DFT results

crystal; system; theory; remark; quadrupole coupling C_Q of ⁶⁷Zn [MHz]
amorphous phase of InGaZnO4 (3 K/ps quench); "Zn atom (bonded to 4 O; 3.78 Å from the defect) at interstitial H (charge -1; as H on metal; nearest metals Zn at 1.7 Å, In at 2.0 Å, Ga at 2.4 Å, Zn at 3.0 Å and Ga at 3.1 Å)"; HSE06 on r2SCAN geometries; "such values missed their lab check; a learned potential made the glass; usually not the lowest form at this charge"; 45.6